Sr2Pd6Sn (C2/m)
functional: r2SCAN+rVV10
magnetic moment: 0.00 μB/atom

Pd15VSe32 (P-1)
functional: r2SCAN
maximum local magnetic moment: 2.30 Bohr magnetons
magnetic polarization J: 0.00 T
E(lowest non-FM order) − E(FM): -1 meV per magnetic atom

LiCu2SbS4 (I-42m)
functional: HSE06
calculated E_gap: 1.25 eV

La6Ir3Cd (P2_1/m)
functional: r2SCAN+rVV10
mass density: 8.31 g/cm3
signed distance to the hull of all other phases (positive above): 29 meV/atom
cohesive energy (E_coh): 5.55 eV atom⁻¹
DOS at EF: 0.73 per eV per atom

Pr3P2Se (P-3m1)
functional: r2SCAN
cell volume per atom: 26.9 Å³ per atom

LiBa16Cu31O32 (C2/m)
functional: HSE06
calculated E_gap: 2.61 eV

Ba12V4O19 (C2/m)
functional: r2SCAN
cell volume per atom: 17.9 Å³ per atom

Re3Co (P6_3/mmc), (30-31) face
functional: r2SCAN
workfunction: 5.03 eV

ScZn2Ge2 (Cmcm), (151) face
functional: RPBE
H adsorption energy (RPBE): 0.08 eV
Cl adsorption energy (RPBE): -1.63 eV
ΔE_H* − ΔE_Cl* (RPBE): 1.71 eV

Ba5Ga5Sb (P-6m2), (0001) face
functional: r2SCAN
surface energy γ: 0.42 J/m^2

Sc3Ir4Zn (P4/mmm), (110) surface
functional: LDA
surface energy γ: 2.22 J/m^2

UN (R-3m)
functional: r2SCAN
formation energy per atom: -1.52 eV atom⁻¹
experiment: UN (rock-salt (B1), Fm-3m): formation enthalpy = -68.5 kcal/mol (298 K)